Calculated properties

pristine (0001) facet of β-phase Si3N4, surface Si atom (bonded to 3 N, and to Co of the adsorbate; 0.2 Å below the adsorbate-free surface's top heavy atom) beside intact adsorbed dicobalt hexacarbonyl tert-butylacetylene, adsorption density 0.67 nm⁻²
functional: HSE06 ΔSCF on r2SCAN+rVV10 geometries
remark: its lab check passed, but had no case like this; the surface is metastable, as it has a lower form; partly dissociated, with a bond stretched by over 18%; at best metastable, as a reacted form is lower; a bond of the surface opens
Si 2p3/2 core ionization energy (relative to the vacuum level of the surface with no adsorbate, calibrated using one experimental peak): 106.48 eV
binding energy offset of the silicon 2p3/2 photoemission peak from the substrate's own peak: -0.34 eV

alpha-quartz silicon dioxide (space group P3221), point defect Ag_Si, charge +1, spin 1, about C1 symmetry, nucleus: Si with 4 O at 1.59 to 1.70 Å, 1.7 Å from the atom with the most spin, mean of 2 alike
functional: HSE06
remark: a lower, rearranged state exists; may be spin-contaminated
spin-up minus spin-down electron count in the atom's Voronoi cell: -0.008 electrons
s-orbital spin population in the atom's PAW sphere: -0.004 electrons
Np↑ − Np↓ in the atom's PAW sphere: -0.009 electrons

V_O+SH near the interface of amorphous Al2O3 on amorphous InGaZnO4, 0.6 Å into the a-Al2O3 from interface 1
functional: HISS
remark: one site in one model; a lower structure may be missing; the passivant doesn't stay bonded at the defect; the defect moves or rebonds away from this site; includes a wider rearrangement of the stack; its depth differs with its charge; not checked against measurements
energy released on binding a free SH radical with the Fermi level at the top of the amorphous InGaZnO4 valence band: 5.54 eV

nickel (space group Fm-3m), freestanding (110) thin film (t = 0.73 nm), 6-monolayer film, J ∥ [1-10], 300 K
functional: PBEsol
remark: not checked against measurements
ballistic conductance per unit width at E − EF = -0.2 eV: 14.1 G₀/nm
ballistic conductance per unit width at E − EF = -0.1 eV: 14.5 G₀/nm
ballistic conductance per unit width at E − EF = +0.1 eV: 15.6 G₀/nm
ballistic conductance per unit width at E − EF = +0.2 eV: 15.2 G₀/nm

3C-carborundum (space group F-43m), point defect Sc_Si, spin state with total moment 1 μB for defect charge 0 and 0 μB for defect charge -1
functional: HSE06
remark: such barriers missed their lab check, and real ones can be far lower
Eb,n (classical, CC diagram, q = 0 before capture): 0.70 eV
Marcus electron-capture barrier, q = 0: 0.84 eV
non-radiative hole-capture barrier by Marcus theory, starting from charge state -1: 0.01 eV

bare TiN(100), Br atom (in Br3Si; bonded to Si) of reacted SiBr4 (split into Br3Si (on Ti) and Br (on Ti)), coverage 0.86 per nm²
functional: r2SCAN on r2SCAN+rVV10 geometries
remark: other products may be lower
Bader atomic charge q(Br) in the electronic ground state: -0.66 e

amorphous multicomponent oxide with In, Ga and Zn cations in a mole ratio of 1:1:4, O atom (bonded to 1 In and 3 Zn; 3.04 Å from the defect) at an O vacancy with one H 2.9 Å away (charge -1; as H on metal; the missing O was bonded to 4 Zn; the metals nearest to the vacant site are Zn at 1.1 Å, Zn at 1.6 Å, Zn at 2.2 Å, Zn at 3.2 Å and Zn at 3.3 Å)
functional: HSE06 on r2SCAN geometries
remark: such values missed their lab check; a learned potential made the glass; metals trap two of the electrons, and in HSE06 such forms are almost never as stable as charge +1; includes a lasting rearrangement of the glass
¹⁷O quadrupole coupling constant (C_Q): 2.66 MHz

Ta (space group Im-3m), Sb migration by the vacancy mechanism, on Ta's site, paired with a vacancy of Ta
functional: r2SCAN
remark: this method missed its lab check on differences between solutes
activation energy of diffusion with equilibrium vacancies: 3.72 eV
diffusion activation energy at constant vacancy concentration: 0.56 eV

Ti(CH3)Cl3* → TiCl3* + CH3* on C54-TiSi2(111) (Si-terminated) with 3.7 N(CH3)2/nm² preadsorbed, A = 1.36 nm²
functional: rev-vdW-DF2
remark: the barrier may be far too high, as the path may not begin at the reactant's lowest pose
Ti-C bond length in the transition state (breaking bond): 3.05 Å
imaginary frequency of the transition state (magnitude, rigid slab): 61 1/cm
net atomic Bader charges summed over the adsorbate in the transition state: -0.84 e
ZPE(TS) − ZPE(reactant state): 0.03 eV

amorphous In-Ga-Zn oxide (In:Ga:Zn = 3:1:1), O atom (bonded to 3 In and 1 Ga; 3.71 Å from the defect) at interstitial H (charge +1; as a hydroxyl; nearest metals In at 2.4 Å, Zn at 2.6 Å, In at 2.6 Å, In at 2.9 Å and Ga at 3.0 Å)
functional: r2SCAN
remark: not checked against measurements; a learned potential made the glass; without the cell's charged background, about 0.2 eV higher per unit of positive charge; with the core hole its sign may differ
O 1s binding energy shift in the initial-state approximation, relative to the O mean in the pristine film: 0.76 eV
change in the atom's initial-state O 1s binding energy on introducing the defect: 0.48 eV

Bi substituted at the Ta position in non-crystalline Ta75Si25, averaged over the different sites
functional: PBEsol on r2SCAN geometries
remark: not checked against measurements; a learned potential made the glass
E_sub with μ_Bi and μ_Ta set to the bulk elements: 2.46 eV

the aqueous conversion of [Fe(H3SiO4)2(H2O)4] (octahedral, quintet, ligand bound by 2 O, protonated at O ×6) to [Fe(H3SiO4)2(H2O)3] (trigonal bipyramidal, quintet, ligand bound by 2 O, protonated at O ×6), balanced by liquid water; ligand, in any protonation state: silicate
functional: ωB97M-V/SMD//B3LYP-D4 with no outer waters
remark: not checked against measurements
standard free energy change ΔG° at 25 °C: -3.9 kJ mol⁻¹